Calculated properties

CaGa2Pd (space group Cmcm) | DFT (r2SCAN) | formation energy -0.70 eV/atom
CuGaPd14 (space group Amm2) | DFT (r2SCAN) | formation energy -0.12 eV/atom
Cr2Ir3Ru3 (space group Pm) | DFT (r2SCAN) | formation energy -0.14 eV/atom
Na3S6UY2 (space group C2/m) | DFT (r2SCAN) | formation energy -2.01 eV/atom
LiBC4O8 (space group Pnma) | DFT (r2SCAN) | formation energy -1.51 eV/atom
Ag3Br7Ir (space group Cm) | r2SCAN+rVV10 | formation energy -0.34 eV/atom
Br6KPrSr (space group P-31c) | r2SCAN+rVV10 | formation energy -2.17 eV/atom
Ni3Ge2 (space group Pmma) | DFT (r2SCAN) | formation energy -0.26 eV/atom
Ag2Au5Zn5 (space group C2/m) | DFT (r2SCAN) | formation energy -0.16 eV/atom
Cl8Ge2InTl (space group P-1) | r2SCAN+rVV10 | formation energy -1.12 eV/atom
Ag4BiPd3 (space group I4/mmm) | DFT (r2SCAN) | formation energy -0.05 eV/atom
C6H4Ag2N4 (space group P21/c) | r2SCAN+rVV10 | formation energy 0.17 eV/atom
C11H9BrCl2O2 (space group P-1) | r2SCAN+rVV10 | formation energy -0.20 eV/atom
Ba2LaNpO6 (space group P2_1/c) | r2SCAN+U | formation energy -3.41 eV/atom
Ca2Pt2AsP (space group Pmc21) | DFT (r2SCAN) | formation energy -1.25 eV/atom
Ni2B (space group Fm-3m) | DFT (r2SCAN) | formation energy -0.25 eV/atom; vs experiment: Ni2B (tetragonal, I4/mcm): formation enthalpy -63.8 kJ/mol, or -0.22 eV/atom (298 K)
Ag2RhY3 (space group Cmmm) | DFT (r2SCAN) | formation energy -0.50 eV/atom
C4H3BrN2 (space group P2_1/c) | r2SCAN+rVV10 | formation energy 0.08 eV/atom
Ni12P7Tb2 (space group P-6) | DFT (r2SCAN) | formation energy -0.82 eV/atom
AgGaO5S (space group C2/c) | DFT (r2SCAN) | formation energy -1.36 eV/atom
Na2BaHfF8 (space group P2/m) | DFT (r2SCAN) | formation energy -3.70 eV/atom
AcOsH5 (space group Cmcm) | DFT (r2SCAN) | formation energy -0.52 eV/atom
Hf2NbMn8Al (space group P3m1) | DFT (r2SCAN) | formation energy -0.14 eV/atom
C18H14Te (space group C2/c) | r2SCAN+rVV10 | formation energy 0.15 eV/atom